Computed values

Task: estimate the r2SCAN+SOC result for holes in Au2HfTe3 [C2/m] (remark: The undoped crystal's own electrons and holes change the coefficient by 10 μV/K or more up to 10¹⁹ per cm³ at 600 K and up to 10²⁰ at 900 K, and the second set's often at heavier doping and lower temperature too. Those values, of which some even have their sign reversed, hang on the gap, and on giving electrons and holes the same relaxation time. r2SCAN usually makes a gap too narrow. HSE06 gives these bands a gap of 0.71 eV).
Answer: Seebeck coefficient at 900 K (doping 1e+18 per cm³) -55 μV/K, Seebeck coefficient at 900 K (doping 1e+19 per cm³) 21 μV/K, Seebeck coefficient at 900 K (doping 1e+20 per cm³) 247 μV/K and Seebeck coefficient at 900 K (doping 1e+21 per cm³) 114 μV/K

Q: What does r2SCAN+SOC give for holes in Bi2O2Se [C2/c] (remark: The undoped crystal's own electrons and holes change the coefficient by 10 μV/K or more up to 10¹⁸ per cm³ at 900 K, and the second set's often at heavier doping and lower temperature too. Those values hang on the gap, and on giving electrons and holes the same relaxation time. r2SCAN usually makes a gap too narrow. HSE06 gives these bands a gap of 1.41 eV)?
A: The Seebeck coefficient at 900 K (doping 1e+18 per cm³) is 512 μV/K, the Seebeck coefficient at 900 K (doping 1e+19 per cm³) is 602 μV/K, the Seebeck coefficient at 900 K (doping 1e+20 per cm³) is 408 μV/K and the Seebeck coefficient at 900 K (doping 1e+21 per cm³) is 212 μV/K.

Q: What does HSE06 give for electrons in the conduction band of KPrO2 (potassium praseodymium oxide) [R-3m]?
A: The Seebeck coefficient at 900 K (doping 1e+18 per cm³) is -693 μV/K, the Seebeck coefficient at 900 K (doping 1e+19 per cm³) is -495 μV/K, the Seebeck coefficient at 900 K (doping 1e+20 per cm³) is -299 μV/K and the Seebeck coefficient at 900 K (doping 1e+21 per cm³) is -127 μV/K.

Q: What does HSE06+SOC give for electrons in the conduction band of Y3InO6 (yttrium indium oxide) [Cmc21]?
A: The Seebeck coefficient at 900 K (doping 1e+18 per cm³) is -546 μV/K, the Seebeck coefficient at 900 K (doping 1e+19 per cm³) is -349 μV/K and the Seebeck coefficient at 900 K (doping 1e+20 per cm³) is -166 μV/K.